Q: What does r²SCAN give for Ga substituting for B in dolomite-type MnB<sub>2</sub>SnO<sub>6</sub> (1 in 8)?
A: The lattice constant a is 4.823 Å, the lattice constant c is 15.24 Å, the mean distance from the doped site to its 3 nearest neighbours is 1.797 Å and the change in volume per atom is 1.495 %.

Task: estimate the MS0 result for a neutral vacant Sr site in a sheet of SrO<sub>4</sub>Cl<sub>2</sub> (28-atom cell).
Answer: net spin moment of the cell 2 μB and largest spin moment on one atom 0.085 μB

Q: What does HSE06 give for a (001)-oriented monoclinic CsAlSe<sub>2</sub> surface (#15) (5.5 Å film)?
A: The calculated smallest direct gap is 3.493 eV.

Q: What does HSE06 give for a thin (001)-oriented layer of Nb<sub>2</sub>Co<sub>7</sub> (about 12 Å thick)?
A: The net magnetic moment is 1.19 μB/atom.

Task: estimate the r²SCAN result for Si substituting for Ga (9-fold site) in cubic Gd<sub>4</sub>PdGa<sub>12</sub> (#229) (1 in 24) (remark: doubtful).
Answer: spin polarisation near the Fermi level -6.81 % and net spin moment of the cell 56.14 μB

Q: What does PBEsol give for a (110)-oriented tetragonal La<sub>3</sub>AuGa<sub>2</sub> surface (#123) (7.9 Å film)?
A: The surface energy is 0.93 J/m2.

Q: What does HSE06 give for Ca substituting for Y (14-fold site) in monoclinic Y<sub>6</sub>AuAg<sub>5</sub> (#10) (1 in 12)?
A: The substitution energy is 0.26 eV.

Task: estimate the v2-sregTM result for a thin (0001)-oriented layer of Mg<sub>4</sub>IrCu<sub>2</sub> (about 14 Å thick (on the ordered crystal's own axes), with In for the outermost Mg).
Answer: density of states within about 0.2 eV of the Fermi level 0.445 states/eV per atom

Task: estimate the LDA result for orthorhombic La<sub>2</sub>Ir<sub>2</sub>Ni (#71) (remark: doubtful: it includes the strain energy of another functional's geometry).
Answer: formation energy -0.54 eV/atom

Q: What does HSE06 give for orthorhombic CaAg<sub>2</sub>Si<sub>2</sub> (#69)?
A: The calculated band gap is 0.00 eV.

Q: What does PET-OMat-S (machine-learned potential) give for orthorhombic BaEuH<sub>2</sub>Cl<sub>2</sub> (#74)?
A: The formation energy is -1.63 eV/atom.

Task: estimate the sX-LDA result for a (010)-oriented orthorhombic GaAl<sub>2</sub>B<sub>2</sub>N<sub>5</sub> surface (#44) (14.3 Å film).
Answer: ionization energy 4.90 eV